pristine GaAs (110) facet, Cl atom (bonded to Hf; one of 2 alike) of intact adsorbed HfCl4, θ = 0.74 nm⁻² by r2SCAN on r2SCAN+rVV10 geometries => initial-state Bader charge of Cl (no core hole) -0.57 e, Bader charge of Cl with the core hole (hole charge included) 0.09 e, increase in the adsorbate's Bader electron population with the core hole (an overestimate of the charge transfer) 0.28